Ba2GeSiZn2 (P4mm, no. 99)
functional: r²SCAN
interband ε2 (0.5 eV): 14
interband ε2 (0.75 eV): 10
interband ε2 (1 eV): 7.9
interband ε2 (1.25 eV): 8.4
interband ε2 (1.5 eV): 11
interband ε2 (2 eV): 24

TbCoGa5 (P4/mmm)
functional: r²SCAN
interband ε2 (0.5 eV): 34
interband ε2 (0.75 eV): 32
interband ε2 (1 eV): 28
interband ε2 (1.25 eV): 25
interband ε2 (1.5 eV): 23
interband ε2 (2 eV): 24

C2SbSeTi4 (P-6m2, no. 187)
functional: r²SCAN
interband ε2 (0.5 eV): 53
interband ε2 (0.75 eV): 38
interband ε2 (1 eV): 37
interband ε2 (1.25 eV): 33
interband ε2 (1.5 eV): 24
interband ε2 (2 eV): 16

Pd6SnSb2 (P-62m)
functional: r²SCAN
interband ε2 (0.5 eV): 67
interband ε2 (0.75 eV): 52
interband ε2 (1 eV): 30
interband ε2 (1.25 eV): 26
interband ε2 (1.5 eV): 21
interband ε2 (2 eV): 17

Ni5Y2Zn12 (R-3m, no. 166)
functional: r²SCAN
interband ε2 (3 eV): 11
interband ε2 (5 eV): 7.4

Al5Ba4InSr (P-6m2, no. 187)
functional: r²SCAN
interband ε2 (0.5 eV): 37
interband ε2 (0.75 eV): 33
interband ε2 (1 eV): 32
interband ε2 (1.25 eV): 22
interband ε2 (1.5 eV): 15
interband ε2 (2 eV): 16

As5Rh6Sr2 (I4/mmm, no. 139)
functional: r²SCAN
interband ε2 (3 eV): 11
interband ε2 (5 eV): 8.5

AlMn2V (P4/mmm, no. 123)
functional: r²SCAN
interband ε2 (3 eV): 19
interband ε2 (5 eV): 9.0

Al5PdRhSr (Imm2, no. 44)
functional: r²SCAN
interband ε2 (0.5 eV): 62
interband ε2 (0.75 eV): 47
interband ε2 (1 eV): 43
interband ε2 (1.25 eV): 31
interband ε2 (1.5 eV): 19
interband ε2 (2 eV): 11

ErGe2Ru2 (I4/mmm, no. 139)
functional: r²SCAN
interband ε2 (0.5 eV): 28
interband ε2 (0.75 eV): 36
interband ε2 (1 eV): 20
interband ε2 (1.25 eV): 14
interband ε2 (1.5 eV): 10
interband ε2 (2 eV): 16

Bi2InPd7 (I4/mmm, no. 139)
functional: r²SCAN
interband ε2 (3 eV): 10
interband ε2 (5 eV): 5.6

AuBa2Ga3Sn4 (P-4m2, no. 115)
functional: r²SCAN
interband ε2 (0.5 eV): 53
interband ε2 (0.75 eV): 31
interband ε2 (1 eV): 18
interband ε2 (1.25 eV): 22
interband ε2 (1.5 eV): 25
interband ε2 (2 eV): 25

Al2Ru3Zr (P4/mmm, no. 123)
functional: r²SCAN
interband ε2 (0.5 eV): 36
interband ε2 (0.75 eV): 19
interband ε2 (1 eV): 12
interband ε2 (1.25 eV): 8.3
interband ε2 (1.5 eV): 7.7
interband ε2 (2 eV): 12

Mg7SrZn5 (Imm2, no. 44)
functional: r²SCAN
interband ε2 (3 eV): 7.4
interband ε2 (5 eV): 1.8

Ba2GaIn3Pd4 (P-4m2, no. 115)
functional: r²SCAN
interband ε2 (0.5 eV): 78
interband ε2 (0.75 eV): 48
interband ε2 (1 eV): 39
interband ε2 (1.25 eV): 28
interband ε2 (1.5 eV): 21
interband ε2 (2 eV): 11

Pd2CuAs (Fm-3m)
functional: r²SCAN
interband ε2 (3 eV): 12
interband ε2 (5 eV): 5.8

AlPt2Zr2 (P4/mbm, no. 127)
functional: r²SCAN
interband ε2 (3 eV): 15
interband ε2 (5 eV): 9.8

Au6GeSr2Zn (C2/m, no. 12)
functional: r²SCAN
interband ε2 (0.5 eV): 77
interband ε2 (0.75 eV): 52
interband ε2 (1 eV): 41
interband ε2 (1.25 eV): 33
interband ε2 (1.5 eV): 24
interband ε2 (2 eV): 13

NPtTi3 (Pm-3m, no. 221)
functional: r²SCAN
interband ε2 (0.5 eV): 18
interband ε2 (0.75 eV): 33
interband ε2 (1 eV): 32
interband ε2 (1.25 eV): 29
interband ε2 (1.5 eV): 23
interband ε2 (2 eV): 27

Ni6Zn2B (Fm-3m)
functional: r²SCAN
interband ε2 (0.5 eV): 62
interband ε2 (0.75 eV): 77
interband ε2 (1 eV): 69
interband ε2 (1.25 eV): 45
interband ε2 (1.5 eV): 26
interband ε2 (2 eV): 16

Ge2SnYb2 (P4/mbm, no. 127)
functional: r²SCAN
interband ε2 (0.5 eV): 65
interband ε2 (0.75 eV): 61
interband ε2 (1 eV): 29
interband ε2 (1.25 eV): 30
interband ε2 (1.5 eV): 32
interband ε2 (2 eV): 24

CoNi3Si2 (Ibam, no. 72)
functional: r²SCAN
interband ε2 (0.5 eV): 20
interband ε2 (0.75 eV): 21
interband ε2 (1 eV): 23
interband ε2 (1.25 eV): 37
interband ε2 (1.5 eV): 30
interband ε2 (2 eV): 23

AgCu3Ni4O12 (Im-3, no. 204)
functional: r²SCAN+U
interband ε2 (3 eV): 9.5
interband ε2 (5 eV): 3.6

Nb2PdTa (P4mm, no. 99)
functional: r²SCAN
interband ε2 (3 eV): 14
interband ε2 (5 eV): 15

HfZrNi4Ga2 (P-6m2)
functional: r²SCAN
interband ε2 (3 eV): 16
interband ε2 (5 eV): 9.9

AlPt2Zr (P63/mmc, no. 194)
functional: r²SCAN
interband ε2 (0.5 eV): 26
interband ε2 (0.75 eV): 13
interband ε2 (1 eV): 7.7
interband ε2 (1.25 eV): 15
interband ε2 (1.5 eV): 14
interband ε2 (2 eV): 11

NiCu3 (P2/m)
functional: r²SCAN
interband ε2 (3 eV): 8.4
interband ε2 (5 eV): 5.7

La2RhZn (P21/m, no. 11)
functional: r²SCAN
interband ε2 (0.5 eV): 90
interband ε2 (0.75 eV): 58
interband ε2 (1 eV): 43
interband ε2 (1.25 eV): 30
interband ε2 (1.5 eV): 20
interband ε2 (2 eV): 15

HfIrPdZn (F-43m, no. 216)
functional: r²SCAN
interband ε2 (0.5 eV): 40
interband ε2 (0.75 eV): 45
interband ε2 (1 eV): 40
interband ε2 (1.25 eV): 24
interband ε2 (1.5 eV): 13
interband ε2 (2 eV): 10

HfInV4 (F-43m, no. 216)
functional: r²SCAN
interband ε2 (3 eV): 16
interband ε2 (5 eV): 11

Pd4Sn2Sr3 (C2/m, no. 12)
functional: r²SCAN
interband ε2 (0.5 eV): 50
interband ε2 (0.75 eV): 24
interband ε2 (1 eV): 22
interband ε2 (1.25 eV): 24
interband ε2 (1.5 eV): 17
interband ε2 (2 eV): 9.0

GaPt2Sr (R-3m, no. 166)
functional: r²SCAN
interband ε2 (3 eV): 9.2
interband ε2 (5 eV): 5.4